We ran r²SCAN on NaLiSiF6 (P312) and found that its rms displacement along one axis at 298 K (Na) is 0.119 Å, its rms displacement along one axis at 298 K (Li) is 0.130 Å, its rms displacement along one axis at 298 K (Si) is 0.094 Å and its rms displacement along one axis at 298 K (F) is 0.119 Å.
We ran r²SCAN on Lu2GeO5 (Pnma) and found that its rms displacement along one axis at 298 K (Lu) is 0.062 Å, its rms displacement along one axis at 298 K (Ge) is 0.056 Å and its rms displacement along one axis at 298 K (O) is 0.074 Å.
When skutterudite IrSb3 is calculated with r²SCAN, the rms displacement along one axis at 298 K (Ir) is 0.058 Å and the rms displacement along one axis at 298 K (Sb) is 0.069 Å.
We ran r²SCAN on CaGeO3 perovskite (Pnma) and found that its rms displacement along one axis at 298 K (Ca) is 0.075 Å, its rms displacement along one axis at 298 K (Ge) is 0.051 Å and its rms displacement along one axis at 298 K (O) is 0.073 Å.
We ran r²SCAN+rVV10 on K3BiSe3 (P213) and found that its rms displacement along one axis at 298 K (K) is 0.156 Å, its rms displacement along one axis at 298 K (Bi) is 0.141 Å and its rms displacement along one axis at 298 K (Se) is 0.146 Å.
We ran r²SCAN+U on MgScMoO4 (Imma) and found that its rms displacement along one axis at 298 K (Mg) is 0.072 Å, its rms displacement along one axis at 298 K (Sc) is 0.066 Å, its rms displacement along one axis at 298 K (Mo) is 0.060 Å and its rms displacement along one axis at 298 K (O) is 0.072 Å.
We ran r²SCAN+rVV10 on Sr3As4 (Fdd2) and found that its rms displacement along one axis at 298 K (Sr) is 0.104 Å and its rms displacement along one axis at 298 K (As) is 0.103 Å.
When Al2S3 (R-3c) is calculated with r²SCAN, the rms displacement along one axis at 298 K (Al) is 0.081 Å and the rms displacement along one axis at 298 K (S) is 0.073 Å.
When Cd7ZnTe8 (F-43m) is calculated with r²SCAN+rVV10, the rms displacement along one axis at 298 K (Cd) is 0.158 Å, the rms displacement along one axis at 298 K (Zn) is 0.145 Å and the rms displacement along one axis at 298 K (Te) is 0.135 Å.
We ran r²SCAN on Ge3Si2O(PO4)6 (P-31c) and found that its rms displacement along one axis at 298 K (Ge) is 0.065 Å, its rms displacement along one axis at 298 K (Si) is 0.065 Å, its rms displacement along one axis at 298 K (P) is 0.066 Å and its rms displacement along one axis at 298 K (O) is 0.098 Å.
We ran r²SCAN on Ca3SbN (Pm-3m) and found that its rms displacement along one axis at 298 K (Ca) is 0.095 Å, its rms displacement along one axis at 298 K (Sb) is 0.087 Å and its rms displacement along one axis at 298 K (N) is 0.079 Å.
When CrTiMoO6 (P42nm) is calculated with r²SCAN+U, the rms displacement along one axis at 298 K (Cr) is 0.055 Å, the rms displacement along one axis at 298 K (Ti) is 0.079 Å, the rms displacement along one axis at 298 K (Mo) is 0.063 Å and the rms displacement along one axis at 298 K (O) is 0.069 Å.
When LiInW2O8 (C2/c) is calculated with r²SCAN, the rms displacement along one axis at 298 K (Li) is 0.143 Å, the rms displacement along one axis at 298 K (In) is 0.074 Å, the rms displacement along one axis at 298 K (W) is 0.068 Å and the rms displacement along one axis at 298 K (O) is 0.086 Å.
We ran r²SCAN on MgZnS2 (P-4m2) and found that its rms displacement along one axis at 298 K (Mg) is 0.108 Å, its rms displacement along one axis at 298 K (Zn) is 0.109 Å and its rms displacement along one axis at 298 K (S) is 0.099 Å.
We ran r²SCAN+rVV10 on BaGaAlS4 (P4/nbm) and found that its rms displacement along one axis at 298 K (Ba) is 0.116 Å, its rms displacement along one axis at 298 K (Ga) is 0.103 Å, its rms displacement along one axis at 298 K (Al) is 0.100 Å and its rms displacement along one axis at 298 K (S) is 0.106 Å.
We ran r²SCAN on LaYV2O8 (I-4m2) and found that its rms displacement along one axis at 298 K (La) is 0.072 Å, its rms displacement along one axis at 298 K (Y) is 0.076 Å, its rms displacement along one axis at 298 K (V) is 0.072 Å and its rms displacement along one axis at 298 K (O) is 0.103 Å.